First-principles data

PBEsol predicts that VMnIrAu in Pmmm (remark: doubtful) has an orbital moment of the most magnetic element of 0.015 μB, a shear modulus (Hill average) of 126.6 GPa, a Young's modulus (Hill average) of 317.9 GPa, a Poisson's ratio (Hill average) of 0.256, a longitudinal speed of sound in a polycrystal of 5.116 km/s and a transverse speed of sound in a polycrystal of 2.929 km/s.